Calculated properties

r2SCAN+rVV10 gives HgTiI3 (P-6c2) a net moment of 0.0 μB per atom. r2SCAN+rVV10 predicts that tetragonal UOCl3 (No. 136) has a net moment of 0.0 μB per atom. DFT (LDA) predicts that tetragonal TiZn (No. 123) has a net moment of 0.0 μB per atom. r2SCAN+U predicts that monoclinic KTi2F7 (No. 5) has a net moment of 0.0 μB per atom. r2SCANh predicts that Cd2AlPN4 (I-42m) has a net moment of 0.0 μB per atom. r2SCAN+rVV10 gives monoclinic Si(TeO3)2 (No. 4) a net moment of 0.0 μB per atom. DFT-r2SCAN predicts that tetragonal AmAsS (No. 129) has a net moment of 2.0 μB per atom. DFT-PBE gives tetragonal Zr2Bi (No. 139) a net moment of 0.0 μB per atom. r2SCAN+rVV10 predicts that rhombohedral Tl2CuRhBr6 (No. 148) has a net moment of 0.0 μB per atom. r2SCAN+U predicts that monoclinic Co5O8 (No. 5) has a net moment of 0.0 μB per atom. DFT-PBE predicts that PbI2 (Pbcn) has a net moment of 0.0 μB per atom. r2SCAN+rVV10 gives hexagonal LuPtSn (No. 189) a net moment of 0.0 μB per atom. DFT-r2SCAN predicts that tetragonal SrFeNiAs2 (No. 119) has a net moment of 0.0 μB per atom. DFT-r2SCAN predicts that ZnAu2RhO4 (P2/m) has a net moment of 0.0 μB per atom. DFT-r2SCAN gives dolomite-type SrMg(CO3)2 a net moment of 0.0 μB per atom. HSEsol gives cubic barium selenide (No. 221) a net moment of 0.0 μB per atom. DFT-PBE gives triclinic Mg5As2O10 (No. 2) a net moment of 0.0 μB per atom. optB86b-vdW gives tetragonal Ba2Hf2O5Cl2 (No. 139) a net moment of 0.0 μB per atom. r2SCAN+U predicts that monoclinic CsMnCrI6 (No. 5) has a net moment of 0.9 μB per atom. r2SCAN+U+rVV10 predicts that rhombohedral chromium difluoride (No. 148) has a net moment of 0.0 μB per atom. DFT-PBE gives TiN2 (I4/mcm) a net moment of 0.0 μB per atom. DFT-r2SCAN predicts that hexagonal LuBiF6 (No. 187) has a net moment of 0.0 μB per atom. DFT-r2SCAN gives orthorhombic K4Au2Te (No. 65) a net moment of 0.0 μB per atom. DFT-r2SCAN gives orthorhombic EuTaO2N (No. 51) a net moment of 1.4 μB per atom. r2SCAN+rVV10 predicts that tetragonal Sc(SO4)Br (No. 129) has a net moment of 0.0 μB per atom. DFT-r2SCAN predicts that Ho4OsZn3 (P4/mmm) (remark: 4f moments left out) has a net moment of 0.0 μB per atom. DFT-PBE predicts that monoclinic Pb5S2I6 (No. 12) has a net moment of 0.0 μB per atom. DFT-PBE predicts that Ge(TeO3)2 (P21) has a net moment of 0.0 μB per atom. r2SCAN+rVV10 gives monoclinic TaSCl3 (No. 13) a net moment of 0.0 μB per atom. HSEsol gives tetragonal NaAlPo2 (No. 140) a net moment of 0.0 μB per atom. DFT-r2SCAN predicts that LiIrPtGa4 (P4/mmm) has a net moment of 0.0 μB per atom. HSEsol predicts that orthorhombic Ca2SiSe4 (No. 70) has a net moment of 0.0 μB per atom.